Calculated properties

1. F-43m ZnS(110) on I-42d CuGaS2(110): r2SCAN+rVV10 with HSE06 band edges valence offset (film less substrate) -0.915 eV, conduction offset (film less substrate) 0.306 eV